ThCs$_2$H$_2$S$_4$ (110) surface (P$\bar{1}$), 9.8 Å film
functional: optPBE-vdW
calculated energy gap: 2.47 eV

Ga$_3$AgPt$_4$La$_2$ (P$\bar{4}$m2)
functional: DFT-LDA
calculated energy gap: 0.00 eV

Pd6ZnSi (I4/mmm), (100) surface, 10.1 Å film
functional: HSE03
calculated energy gap: 0.00 eV

AlW$_2$Ge$_3$ (Amm2)
functional: HSE06 hybrid DFT
calculated energy gap: 0.00 eV

Nb2MnPd (P4/mmm), (110) surface, 8.1 Å film
functional: DFT-LDA
calculated energy gap: 0.00 eV

RuPt4Pd3 (I4/mmm)
functional: mBEEF
calculated energy gap: 0.00 eV

PtSi (platinum silicide), (100) surface slab, about 8 Å thick, with Al for the outermost Si
functional: rev-vdW-DF2
calculated energy gap: 0.00 eV

Pd$_2$SrP$_4$ (100) surface (I4/mmm), 13.8 Å film
functional: DFT-LDA
calculated energy gap: 0.00 eV

Ti5Sb3, (101) film, about 7 Å thick, with Zr for the outermost Ti
functional: DFT (PBEsol)
calculated energy gap: 0.00 eV

Au$_3$Pd$_3$Mg (P6$_3$/m)
functional: WC
calculated energy gap: 0.00 eV

GaRu$_2$V$_2$ (Cmcm)
functional: DFT (PBEsol)
calculated energy gap: 0.00 eV

PdYAs, (100) surface slab, about 14 Å thick (on the ordered crystal's own axes), with Tb for the outermost Y
functional: DFT (PBEsol)
calculated energy gap: 0.00 eV

Cu$_2$BeI$_4$ (101) surface (I$\bar{4}$2m), 21.0 Å film
functional: HISS+SOC
calculated energy gap: 4.08 eV

Ti4IrCo (P4/mmm)
functional: HSE06 hybrid DFT
calculated energy gap: 0.00 eV

monoclinic Ga2SeSTe (Cc)
functional: HSE06 hybrid DFT
calculated energy gap: 2.80 eV

CaV$_2$O$_6$ (calcium metavanadate) (C2/c), (001) face, 5.6 Å film
functional: HSE06 hybrid DFT
calculated energy gap: 4.53 eV